DFT results

[DFT-r2SCAN] double perovskite FeO6ReSr2 [I4/m]: net moment = 0.3 μB per atom [lab value: saturation moment per atom = 0.26 μB (double perovskite, 4.2 K, at 5 T)]
[r²SCAN+rVV10] Mn5Si3-type Zr5Si3 [P63/mcm], (11-22) surface: work function = 3.7 eV
[DFT-r2SCAN] K2B4O5(OH)4·H2O [P-1], neutral K vacancy (VK), K-rich regime: defect formation energy = 5.8 eV
[DFT-r2SCAN] β-P2Zn [P2_1/c]: energy of formation = -0.3 eV per atom [lab value: P2Zn (tetragonal, P41212): formation enthalpy = -101.7 kJ/mol, or -0.3513 eV/atom (298 K)]